{"compound": "CsLiSnCl6", "space_group": "P312, No. 149", "method": "DFT (PBEsol)", "incompressibility [GPa]": 14}
{"compound": "CaMg2Al2N4", "space_group": "Cm, No. 8", "method": "PET-OMat-S (machine-learned potential)", "incompressibility [GPa]": 126}
{"compound": "Ti3Se", "space_group": "Pm-3n", "method": "SG4", "incompressibility [GPa]": 126}
{"compound": "CoIn5", "space_group": "I4/mcm, No. 140", "method": "SevenNet-0 (machine-learned potential)", "incompressibility [GPa]": 64}
{"compound": "Zr2Ta3Ge4", "space_group": "P2_1/c, No. 14", "method": "DFT (PBEsol)", "incompressibility [GPa]": 177}
{"compound": "Al2Se2S3", "space_group": "C2/m, No. 12", "method": "SevenNet-0+D3(BJ) (machine-learned potential)", "incompressibility [GPa]": 27}
{"compound": "Ag2CdP2S6", "space_group": "C2/c, No. 15", "method": "rVV10", "incompressibility [GPa]": 39}
{"compound": "BaInSb", "space_group": "Pnma, No. 62", "method": "DFT (PBEsol)", "incompressibility [GPa]": 30}
{"compound": "BaLa2Se3", "space_group": "P-3m1", "method": "PET-MAD-S 1.6 (machine-learned potential)", "incompressibility [GPa]": 62}
{"compound": "K4I3Cl", "space_group": "Pm-3m, No. 221", "method": "DFT (r2SCAN)", "incompressibility [GPa]": 13}
{"compound": "Cd4S2TeSe", "space_group": "I-4, No. 82", "method": "hybrid DFT (HSE06)", "incompressibility [GPa]": 52}
{"compound": "Cs2Rb2Ag2PAs", "space_group": "Pm, No. 6", "method": "MACE-MPA-0 (machine-learned potential)", "incompressibility [GPa]": 18}
{"compound": "Sc6Ga2O", "space_group": "Fm-3m, No. 225", "method": "SevenNet-0 (machine-learned potential)", "incompressibility [GPa]": 114}
{"compound": "ScHfCo2", "space_group": "P4/mmm, No. 123", "method": "PET-OMat-S (machine-learned potential)", "incompressibility [GPa]": 125}
{"compound": "Sc3GeN", "space_group": "P4/mbm, No. 127", "method": "DFT (PBEsol)", "incompressibility [GPa]": 123}
{"compound": "Nb3VCr2Co2", "space_group": "I4mm, No. 107", "method": "DFT (PBEsol)", "incompressibility [GPa]": 227}
{"compound": "Mg4Zr4Pd3AuIn4", "space_group": "P-43m", "method": "PET-OMat-S (machine-learned potential)", "incompressibility [GPa]": 91}
{"compound": "PtPdNi2", "space_group": "R-3m, No. 166", "method": "DFT (r2SCAN)", "incompressibility [GPa]": 202}
{"compound": "ScPd7Ga2", "space_group": "I4/mmm, No. 139", "method": "DFT (PBEsol)", "incompressibility [GPa]": 159}
{"compound": "CdAt2", "space_group": "R-3m, No. 166", "method": "PET-MAD-S 1.6+D3(BJ) (machine-learned potential)", "incompressibility [GPa]": 18}
{"compound": "VTeSe4", "space_group": "P-1, No. 2", "method": "rVV10", "incompressibility [GPa]": 25}
{"compound": "ScAl5N6", "space_group": "P31m, No. 157", "method": "MACE-MPA-0 (machine-learned potential)", "incompressibility [GPa]": 163}
{"compound": "YAgSTe", "space_group": "P21", "method": "DFT (PBEsol)", "incompressibility [GPa]": 58}
{"compound": "In5AsSb4", "space_group": "Imm2, No. 44", "method": "DFT (PBEsol)", "incompressibility [GPa]": 45}
{"compound": "Cu4ZrS4", "space_group": "I-42m, No. 121", "method": "DFT (PBEsol)", "incompressibility [GPa]": 87}
{"compound": "Co2PdAu6", "space_group": "C2/m, No. 12", "method": "DFT (PBEsol)", "incompressibility [GPa]": 181}
{"compound": "Cu2Zn3HgB2Se8", "space_group": "C2, No. 5", "method": "MACE-MPA-0 (machine-learned potential)", "incompressibility [GPa]": 66}
{"compound": "TiTaNbRh", "space_group": "P4mm, No. 99", "method": "PET-OMat-S (machine-learned potential)", "incompressibility [GPa]": 179}
{"compound": "Mg3HgTe2Se2", "space_group": "Cmm2", "method": "DFT (PBEsol)", "incompressibility [GPa]": 41}
{"compound": "TaW6", "space_group": "I4/mmm, No. 139", "method": "EAM (force field)", "incompressibility [GPa]": 289}
{"compound": "RbYTlInI6", "space_group": "R3", "method": "PET-MAD-S 1.6 (machine-learned potential)", "incompressibility [GPa]": 10}
{"compound": "VW2Fe4Ga", "space_group": "Pmmm, No. 47", "method": "DFT (PBEsol)", "incompressibility [GPa]": 250}